When aqueous [Fe(CN)2(H2O)4] (octahedral, quintet, ligand bound by 2 C; ligand, in any protonation state: cyanide) is calculated with B3LYP-D4/C-PCM with no outer waters, the bond length from Fe to the ligand's C is 2.144 Å, the shortest bond length from Fe to water is 2.220 Å and the longest bond length from Fe to water is 2.233 Å.